First-principles data

Within PBEsol + non-self-consistent spin-orbit coupling on rescaled r²SCAN geometries, a free-standing 0.72 nm thick (10-10) film of rhenium (Re) in P63/mmc, No. 194 (6 atomic layers, both faces Re-terminated and cut 0.80 Å above the next layer) is found to have a DOS at E_F of 0.961 states/(eV atom).

Within DD-PBE0, O_i defect in amorphous In-Ga oxide, cation ratio In:Ga = 1:1 (at a site where it rests at charge 0 as a peroxide ion, with O bonded to Ga at 1.94 Å, In at 2.27 Å, and O bonded to Ga at 1.89 Å, Ga at 2.07 Å) (remark: a learned potential made the glass; not checked against measurements, and a related check on crystals missed; a single hole may be bound too weakly; one site in one model) is found to have a (0/-) charge transition level below the CBM of 0.54 eV, a (-/2-) charge transition level below the CBM of 1.51 eV, an acceptor ionization energy (0/-) of 3.03 eV and a (-/2-) charge transition level above the VBM of 2.07 eV.

Within harmonic transition-state theory on RPBE//rev-vdW-DF2, the elementary step CH3C(O)CHCCCH* + O* → CH2C(O)CHCCCH* + OH* on Rh(100) is found to have a log10 k_fwd (s⁻¹ per site, unit coverages) at 200 °C of 3.0, a log10 k_fwd (s⁻¹ per site, unit coverages) at 300 °C of 4.5, a log10 k_fwd (s⁻¹ per site, unit coverages) at 400 °C of 5.6 and a log10(k_rev/s⁻¹) at 300 °C, per site at unit coverages of 3.8.

The As_Ga-Mg_Ga complex in gallium monoarsenide (GaAs) (charge -1, atom: Mg with 4 As at 2.53 to 2.55 Å, part of the defect) was studied in PBEsol ΔSCF on r²SCAN geometries (remark: such values missed their lab check, which had only other elements; one k-point can split like atoms by about 0.3 eV; the frozen core may make Mg's shifts 10 to 20% too large), where its Mg 2p core-level binding energy shift relative to substitutional Mg on the Ga site in charge state -1 equals 0.12 eV.

Within HSE06-D3(BJ)//r²SCAN+rVV10 with a CCSD(T) cluster correction, the etch step (*Si)3Si(OH) + HF(g) → (*Si)2SiF(OH) + *SiH (HF breaking the Si-Si back bond) on OH/Si(111) at 1 ML coverage (one OH on every topmost Si) (1.15 nm² cell) (remark: r2SCAN+rVV10 missed its lab check on barriers) is found to have a forward barrier from the adsorbed state of 2.13 eV, a saddle-point energy relative to the separated-reactant asymptote of 1.46 eV and a reverse barrier height of 2.15 eV.

Within HSE06 ΔSCF, a Si atom (bonded to 1 H at 1.60 Å and 3 Si at 2.34 to 2.35 Å; bonded to the added H; 8.8 Å into the Si from the other interface) at interstitial H (charge +1; 8.0 Å into the Si from the interface) in a stack of Si4O5N2 on Si(001) (remark: atoms' shifts narrowly missed their lab check; one small model of the interface; the frozen core made Si's shifts 12% too large in test molecules) is found to have a defect-induced shift in the Si 2p binding energy of the same atom of 1.10 eV.

Within r²SCAN on PBEsol geometries, antisite disorder in cobalt monoaluminide (CoAl) in Pm-3m, No. 221 (long-range order parameter 0.75, where 1 is ordered and 0 random, begun with parallel moments) (remark: from only two cells; this functional tends to overestimate metals' moments) is found to have a DOS at E_F of 0.38 states/(eV atom) and a ΔE per atom with respect to the ideal crystal of 0.156 eV atom⁻¹.

Within DFT (PBEsol), the band of the O-H stretch of weakly hydrogen-bonded OH bonded to two Zr (one mode per cell) at the reacting site after the step O-H* + HfCl4 → O-HfCl3* + HCl on hydroxyl-covered monoclinic ZrO2(-111) with 4.5 bridged OH groups per nm² (1.3 nm² cell) (remark: not checked against measurements; the product may have lower forms; rough, from few k-points) is found to have a sum of the two in-plane components of the infrared intensity per cell of 67 km/mol.

Mn replacing Mo at the (114)[1-10] STGB in C11b MoSi2 (substituting for Mo 2.6 Å from the boundary plane, one solute atom per 0.81 nm²) was studied in DFT (r2SCAN) (remark: not checked against measurements), where its ΔE_seg from a substitutional site in bulk MoSi2 (negative = attractive) equals -0.30 eV.

Within HSE06 on r²SCAN+rVV10 geometries, ZnO in the flat-layer P6_3/mmc-type hexagonal structure (planarity imposed), cation sites 4.17% occupied by Y and 2.08% vacant for charge neutrality (stress-free, one quasi-random Zn45Y2O48 cell) (remark: not checked against measurements) is found to have a total energy difference with respect to the wurtzite phase of 135.8 meV per formula unit.

Within rev-vdW-DF2, the band of the bend of OH bonded to Si (the lower in wavenumber of 2 such; 10 modes per cell) at the reacting site before the step O-H* + HfCl4 → O-HfCl3* + HCl on OH-functionalized 4H-SiC(0001) with one group per top-layer Si atom (1.0 nm² cell) (remark: an idealized termination) is found to have a harmonic freq. (intensity-weighted avg.) of 988 1/cm.

Si–N bond cleavage in Si(CH3)3-NHSiH3 (SiCN cluster model) by OH⁻ and N(CH3)4⁺ in aqueous solution (3 further explicit waters, etchant at 1 mol/L, its parts already together, associative path) was studied in LC-ωPBE-D3(BJ)/SMD//B3LYP-D4 (remark: this method missed its lab check; ωB97M-V's Si-N barriers are far below those from measured etch rates), where its ΔG‡ at 25 °C (maximum rise in G from the reactants or any prior minimum) equals 97.0 kJ mol⁻¹ and its per-bond log10 TST rate (rate in s⁻¹) for 1 M preassociated etchant at T = 25 °C equals -4.2.

the reaction HfCp2* + H* → Hf(Cp)* + CpH* on Si-terminated HfSi(210) (axes b < c < a) was studied in harmonic transition-state theory on RPBE//rev-vdW-DF2 (remark: the saddle is only one stage's, and another may be higher; a lower path, on which other bonds change too, may exist; DFT didn't follow the whole path), where its log10 k_fwd (s⁻¹ per site, unit coverages) at 200 °C equals -0.4, its log10 k_fwd (s⁻¹ per site, unit coverages) at 300 °C equals 2.1, its log10 k_fwd (s⁻¹ per site, unit coverages) at 400 °C equals 3.9 and its log10(k_rev/s⁻¹) at 300 °C, per site at unit coverages equals 6.0.

Within B3LYP-D4/C-PCM, the second TS in the aqueous Ga-N bond-breaking reaction between HBr and the GaCl2(H2O)-NH2 cluster model of GaN (3 further explicit waters, etchant at 1 mol/L, its parts already together, a path on which the metal first binds the new group; at this point: Ga-N breaks and H transfer) is found to have a magnitude of the imaginary vibrational frequency of 187 1/cm.

Within hybrid DFT (HSE06), the C_O-Sc_Hf complex in m-hafnium(IV) oxide (charge +2, spin 1/2, on the O site with 3 Hf at a mean 2.08 Å, about C1 symmetry, nucleus: C with 2 O at 1.37 to 1.42 Å, 2 Hf at 2.29 to 2.44 Å and 1 Sc at 2.65 Å, part of the defect and with the most spin) is found to have a ¹³C isotropic hyperfine parameter a_iso of 81.7 MHz, a ¹³C anisotropic hyperfine parameter b (A∥ = a + 2b) of 59.2 MHz, a Voronoi spin population of the atom of 0.537 electrons, a s-orbital spin population in the atom's PAW sphere of 0.021 electrons and a p-orbital spin population in the atom's PAW sphere of 0.293 electrons.

Within r²SCAN on HSE06 geometries, the Fe_Ga-Li_i complex in gallium mononitride (GaN) (charge +1, spin 5/2, about Cs symmetry, nucleus: N with 3 Ga at 1.94 to 1.95 Å and 1 Fe at 1.97 Å, 1.97 Å from the atom with the most spin) (remark: in a test radical the isotropic part was over 25% off the all-electron value) is found to have a ¹⁴N isotropic hyperfine coupling constant of 6.45 MHz and a ¹⁴N anisotropic hyperfine constant b (A∥ = a + 2b) of 1.00 MHz.

Within DFT (r2SCAN), an In atom (bonded to 6 O; 3.70 Å from the defect) at an O vacancy holding one H (charge +1; as H on metal; the missing O was bonded to 2 Ga and 1 Zn; nearest metals Ga at 1.8 Å, Zn at 1.9 Å, Ga at 2.8 Å, Ga at 3.2 Å and In at 3.5 Å) in amorphous phase of In-Ga-Zn-O with 10:1:1 cation stoichiometry (remark: not checked against measurements; a learned potential made the glass; without the cell's charged background, about 0.2 eV higher per unit of positive charge; with the core hole its sign may differ) is found to have an initial-state contribution to the In 1s binding energy shift from the average over In atoms in the defect-free film of -0.07 eV and an initial-state contribution to the In 1s binding energy shift, referenced to the same atom with no defect present of 0.17 eV.

Within DFT (r2SCAN), an ordered alloy with In on 1 of 16 Ge sites in germanium (Ge) in Fd-3m, No. 227 (neutral Ge15In cell of symmetry F-43m, in shear on (111) along [11-2], other stresses relaxed) is found to have a relative change in shear-plane spacing at 21% shear strain of 0.0 %, a relative change in shear-plane spacing at 24.5% shear strain of -0.1 %, a relative change in shear-plane spacing at 25.9% shear strain of -0.1 %, a relative change in shear-plane spacing at 28% shear strain of -0.1 %, a relative change in shear-plane spacing at 31.5% shear strain of -0.2 % and a relative change in shear-plane spacing at 35% shear strain of -0.5 %.

Si–O bond cleavage in Si(OH)2F-OH by H2O in the aqueous phase (3 further explicit waters, in pure water, associative path) was studied in ωB97M-V/C-PCM//B3LYP-D4 (remark: this method missed its lab check), where its ΔG‡ at 25 °C (maximum rise in G from the reactants or any prior minimum) equals 66.2 kJ mol⁻¹ and its log10 of the Eyring rate constant per bond (s⁻¹) in pure water at 25 °C equals 1.2.

Within DFT (PBEsol), an NbOI2-type monolayer of TaOFCl (F above, Cl below) (relaxed from a polar start) (remark: not checked against measurements; it has no polar well) is found to have a unit-cell length along the metal–oxygen chain direction of 3.828 Å, a lattice parameter along the halogen-bridged axis of 6.268 Å, a separation of the two outermost atomic planes of 3.51 Å, a dimerization of the metal atoms, long minus short metal–metal separation across the halogen bridges of 0.669 Å and a vacuum-to-vacuum electrostatic potential step (top minus bottom) of -1.089 V.

Within r²SCAN with semicore states, an O atom (bonded to 3 In and 1 Zn at 1.94 to 2.30 Å) in amorphous In-Zn oxide (In:Zn = 2:1) (defect-free, quenched sample 3) (remark: such values missed their lab check; a learned potential made the glass; the sign means little, as η is near 1) is found to have a C_Q(¹⁷O) of 2.28 MHz.

Within DFT (r2SCAN), a Ga atom (with a share of the trapped electrons; neighbours O at 1.91, 1.94, 1.96 and 2.05 Å; nearest metal Zn at 2.59 Å; 1.55 Å from the defect) at an O vacancy (charge 0; the missing O was bonded to 2 Ga and 1 Zn; nearest metals Zn at 1.5 Å, Ga at 1.6 Å, Ga at 1.8 Å, Ga at 3.1 Å and Ga at 3.3 Å) in gallium zinc oxide (amorphous, 2 Ga per 1 Zn) (remark: not checked against measurements; a learned potential made the glass; with the core hole its sign may differ) is found to have an initial-state contribution to the Ga 1s binding energy shift from the average over Ga atoms in the defect-free film of 0.01 eV and an initial-state contribution to the Ga 1s binding energy shift, referenced to the same atom with no defect present of 0.16 eV.

Within HSE06 on r²SCAN geometries, c-BN:Si (F-43m) with Si_B on 6.25% of B sites, 5.3×10²¹ cm⁻³ (periodic array of neutral dopants, at the undoped r2SCAN lattice, no spin-orbit coupling) (remark: not checked against measurements) is found to have an E_F relative to the CB edge (undoped host, equal number of excess electrons, jellium countercharge) of 1.209 eV.

Within HSE06 ΔSCF on r²SCAN+rVV10 geometries, an F atom (bonded to W, and to Al of the surface; one of 2 alike) of intact adsorbed WF6 on AlN(0001), with three F for every four top Al atoms (coverage 1.00 per nm²) (remark: its lab check passed, but had no case like this; the slab has an unscreened polarization field; the slab's own field lowers the top's lines by roughly 0.55 eV against the substrate's; a bond of the surface opens) is found to have a BE(F 1s) relative to E_vac of the surface prior to adsorption (single-line experimental calibration) of 693.36 eV.

Within r²SCAN with semicore states, an In atom (bonded to 4 O at 2.01 to 2.12 Å) in amorphous phase of In-Ga-Zn-O with 2:3:1 cation stoichiometry (defect-free, quenched sample 6) (remark: such values missed their lab check, which had only other elements; a learned potential made the glass) is found to have a ¹¹⁵In NMR quadrupolar coupling parameter C_Q of 217 MHz.

One He atom in amorphous SnO2 (at one cell's bottleneck, in a ring of 4 Sn and 4 O atoms, centred 1.54 Å from the nearest atom of the undisturbed glass, closest contact He to O 1.95 Å, at the transition state) was studied in r²SCAN+rVV10 (remark: a learned potential made the glass; bonds of the glass change), where its ω_harm of the guest (highest mode, fixed host) equals 880 1/cm and its 2nd highest harmonic vibrational wavenumber of the guest in the rigid glass equals 450 1/cm.

The Si_In-V_In complex in indium monophosphide (InP) (charge -1, C1 symmetry, local vibrational mode: the 7th highest of 7, in a phonon gap) was studied in DFT (r2SCAN) (remark: its lab check passed, but had no case like this; a nearby empty level may soften the modes too much), where its Δω_harm (²⁸Si→³⁰Si at defect Si) equals -2.0 1/cm.

Within r²SCAN+rVV10, PtSSe on PtSe2 with the Se plane at the interface (Se-Pt-S upward), AbC BcA stacking (sites lettered from the bottom, anions in capitals, strained to a common lattice) (remark: not checked against measurements) is found to have a ΔE relative to AbC AbC stacking of 7.90 meV per unit cell, a vertical distance between the nearest atomic planes of adjacent layers of 3.182 Å, a potential step ΔV (upper minus lower vacuum) of -713.9 mV, an interlayer shear mode frequency in the rigid-layer approximation of 13.0 1/cm, an interlayer breathing mode of rigid layers of 26.0 1/cm and an electron transfer from the bottom layer to the top layer of -0.54 ×10¹² cm⁻².

One Ar atom in La2Si2O7 in the amorphous state (at one cell's bottleneck, centred 1.72 Å from the nearest atom of the undisturbed glass, closest contact Ar to O 2.69 Å) was studied in PBE0-D3(BJ) on r²SCAN+rVV10 geometries (remark: not checked against measurements; a learned potential made the glass; bonds of the glass change; what the saddle joins is unconfirmed; the top is approximate, as no saddle converged), where its permeation energy barrier ΔE_perm (top of the easiest pathway through the glass, with the free gas as zero) equals 2.94 eV and its diffusion activation energy E_D (maximum along the most favourable pathway through the glass, measured from the most stable site) equals 3.00 eV.

Within optB88-vdW//rev-vdW-DF2, the reaction HCOOH* → HCOO* + H* on Ir(211) precovered with 1.6 acac per nm² (1.82 nm² cell, acac: acetylacetonate) (remark: the same calculation in rev-vdW-DF2 missed its lab check on clean surfaces' barriers; the layer has a lower arrangement that the search missed; counts from the reactant's rearranged layer; the top may be too high, as its layer is in a higher form than the reactant's; the search may have missed a lower arrangement of the layer; the clean surface's cell may differ in width) is found to have a coverage-induced shift of the transition-state energy from its clean-surface value, both relative to the gas phase of 0.15 eV.

Within ωB97M-V//ωB97X-D3(BJ), the gas-phase oxidative addition Ir(CH2CHCH2)(CO)2 + H2O → IrH(CH2CHCH2)(OH)(CO)2 (remark: this method missed its lab check on transition metals' reaction enthalpies) is found to have a Δ_rH(298 K) of 22.3 kJ mol⁻¹, a ΔG_rxn (100 °C, 1 bar) of 80.5 kJ mol⁻¹, a ΔG_rxn (200 °C, 1 bar) of 95.8 kJ mol⁻¹, a ΔG_rxn (300 °C, 1 bar) of 111.0 kJ mol⁻¹ and a ΔG_rxn (400 °C, 1 bar) of 125.9 kJ mol⁻¹.

N-precovered Mo(321) (10.8 N per nm²) with adsorbed Mo(CO)2 (1.11 nm² cell) was studied in rev-vdW-DF2 (remark: this method missed its lab check on clean surfaces; the surface itself rearranges; the layer rearranges into a higher form than its reference, and a lower one may exist; the layer has a lower arrangement that the search missed; the search may have missed a lower arrangement of the layer; the clean surface was searched harder than the layer), where its shift in adsorption energy vs. the clean surface (positive if weaker) equals 1.35 eV.